{"formula": "intermetallic Ru5Cu", "sg": "P-62m, no. 189", "xc": "hybrid DFT (HSE06)", "formation energy [eV per atom]": 0.2}
{"formula": "Sn5Te (tin telluride)", "sg": "C2/m, no. 12", "xc": "SOGGA", "density of states within about 0.2 eV of the Fermi level [states/eV per atom]": 0.491}